Formula, Symmetry, Case, Method, Remark, Result, experiment
Heusler Co₂FeGe, -, -, GGA-PBE, doubtful, density of states within about 0.2 eV of the Fermi level 0.703 states/eV per atom; spin polarisation near the Fermi level -45.98 %, -
Cu2 Ni1 Sn1, Cmcm, "+1% biaxial strain in the (001) plane, other dimensions held", GGA-PBEsol, -, density of states within about 0.2 eV of the Fermi level 0.471 states/eV per atom, -
AlSi2O6, C222, -, revPBE, -, density of states within about 0.2 eV of the Fermi level 0.688 states/eV per atom, -
Ge, Ia-3, -, GGA-PBEsol, -, density of states within about 0.2 eV of the Fermi level 0.204 states/eV per atom; shear modulus (Hill average) 41.03 GPa; Young's modulus (Hill average) 101.8 GPa; energy relative to the Cmcm structure 22.65 meV/atom; Poisson's ratio (Hill average) 0.241; Vickers hardness (empirical estimate) 6.196 GPa, "Ge (Fd-3m): shear modulus = 54.8 GPa, Young's modulus = 138 GPa, Poisson's ratio = 0.278 (close to -s12/s11, cube-axis value), microindentation hardness = 7.644 GPa"
Sn3TeSe5, P31m, on the lattice of Pt3TeSe5, LDA, -, density of states within about 0.2 eV of the Fermi level 0.320 states/eV per atom, -
Co1 In2 Ni1, P4/mmm, -, GGA-PBEsol, -, density of states within about 0.2 eV of the Fermi level 0.507 states/eV per atom; mean Fermi velocity 5.016 10⁵ m/s; spin polarisation near the Fermi level -2.75 %; shear modulus (Hill average) 54.45 GPa; Young's modulus (Hill average) 144.9 GPa; elastic constant C11 180.3 GPa, -
ordered Hf₀.₂Zr₀.₄Ti₀.₄N, R3m, +1.6% biaxial strain in the (0001) plane, r²SCAN, -, "density of states within about 0.2 eV of the Fermi level 0.355 states/eV per atom; energy relative to the unstrained cell 8.411 meV/atom; mean in-plane stress, positive in tension 7.435 GPa", -
Nb1 O4 V1, Cmmm, -, r²SCAN, -, density of states within about 0.2 eV of the Fermi level 0.404 states/eV per atom; spin polarisation near the Fermi level 82.19 %; largest spin moment on one atom 1.635 μB, -
zinc silicon nitride, P6̄m2, at 1.5 GPa, PBE+D3(BJ), -, density of states within about 0.2 eV of the Fermi level 0.268 states/eV per atom; mean Fermi velocity 5.062 10⁵ m/s, -
Hf1 N3 Nb1 Ti1, P3m1, -1.6% biaxial strain in the (0001) plane, GGA-PBE, -, "density of states within about 0.2 eV of the Fermi level 0.409 states/eV per atom; energy relative to the unstrained cell 7.702 meV/atom; mean in-plane stress, positive in tension -6.876 GPa", -
elemental rhodium, Fm3̄m, -, GGA-PBEsol, -, density of states within about 0.2 eV of the Fermi level 1.283 states/eV per atom; mean Fermi velocity 6.155 10⁵ m/s; shear modulus (Hill average) 171.1 GPa; Young's modulus (Hill average) 429.2 GPa; elastic constant C11 462.5 GPa; elastic constant C12 205.9 GPa, "shear modulus = 147 GPa (fcc), Young's modulus = 386 GPa (293 K, 99% purity), C11 = 413 GPa (fcc, 300 K), C12 = 194 GPa (fcc, 300 K)"
La1 Lu1 Te6, -, "2D sheet, -2.4% biaxial strain in its plane", GGA-PBEsol, -, "density of states within about 0.2 eV of the Fermi level 0.192 states/eV per atom; energy relative to the unstrained cell 17.64 meV/atom; mean in-plane stress, positive in tension -5.669 N/m", -
Co1 Ir1 Ru1 Ta1, Pmmm, "-1.5% biaxial strain in the (100) plane, other dimensions held", r²SCAN, -, "density of states within about 0.2 eV of the Fermi level 0.723 states/eV per atom; mean Fermi velocity 4.375 10⁵ m/s; energy relative to the unstrained cell 13.58 meV/atom; mean in-plane stress, positive in tension -10.78 GPa", -
Cu2 Pd1 Sn1, P6̄m2, on the lattice of Cu2SnBi, GGA-PBE, -, "density of states within about 0.2 eV of the Fermi level 0.504 states/eV per atom; Drude plasma energy (mean over directions) 5.992 eV; Drude plasma energy (in the basal plane) 6.095 eV; Drude plasma energy (along c) 5.781 eV; resistivity times mean free path, ρλ (mean over directions) 10.49 10⁻¹⁶ Ω m²; resistivity times mean free path, ρλ (in the basal plane) 10.04 10⁻¹⁶ Ω m²", -
HfCrN2, P-6m2, on the lattice of HfTiN2, GGA-PBEsol, -, density of states within about 0.2 eV of the Fermi level 0.513 states/eV per atom; spin polarisation near the Fermi level 32.73 %; largest spin moment on one atom 1.663 μB, -
Al1 Hf3 Si3 V1, Pm, +1.2% uniaxial strain along [010], GGA-PBE, -, density of states within about 0.2 eV of the Fermi level 0.331 states/eV per atom, -
RuCoAl2, P4/mmm, -, WC, -, density of states within about 0.2 eV of the Fermi level 0.565 states/eV per atom; mean Fermi velocity 3.871 10⁵ m/s, -
ordered Hf₀.₄Zr₀.₂Ti₀.₄N, I4/mmm, "+1.5% biaxial strain in the (001) plane, other dimensions held", GGA-PBEsol, -, "density of states within about 0.2 eV of the Fermi level 0.416 states/eV per atom; energy relative to the unstrained cell 10.21 meV/atom; mean in-plane stress, positive in tension 9.972 GPa", -
Cu1 Mo1, P6̄m2, -, LDA, -, density of states within about 0.2 eV of the Fermi level 0.707 states/eV per atom; mean Fermi velocity 5.811 10⁵ m/s, -
Al1 C1 N1 Zr1, P4/mmm, -0.75% biaxial strain in the (001) plane, GGA-PBE, -, "density of states within about 0.2 eV of the Fermi level 0.246 states/eV per atom; energy relative to the unstrained cell 2.017 meV/atom; mean in-plane stress, positive in tension -3.809 GPa", -
zirconium(IV) telluride, -, "2D sheet, +1.5% biaxial strain in its plane", GGA-PBEsol, -, "density of states within about 0.2 eV of the Fermi level 0.308 states/eV per atom; mean in-plane stress, positive in tension 0.732 N/m", -
Cr3Si-type Nb₃Os, -, -, TPSS, -, density of states within about 0.2 eV of the Fermi level 0.650 states/eV per atom, -
barium ferroniobate, P4/mmm, +0.8% biaxial strain in the (110) plane, GGA-PBE, -, "density of states within about 0.2 eV of the Fermi level 0.208 states/eV per atom; spin polarisation near the Fermi level -58.86 %; largest spin moment on one atom 3.815 μB; energy relative to the unstrained cell 1.359 meV/atom; mean in-plane stress, positive in tension 1.907 GPa", -
Al4N3As, Amm2, -, GGA-PBE, -, density of states within about 0.2 eV of the Fermi level 0.097 states/eV per atom, -